DFT results

Tl4CdP4Se (space group R3m), uniaxial ε_[1-100] = +3.6%, ε⊥ = 0 / r2SCAN / average nearest-neighbor distance: 2.627 Å / smallest first-neighbour distance of cadmium: 2.548 Å / maximum distance from Cd to its first-shell neighbors: 2.724 Å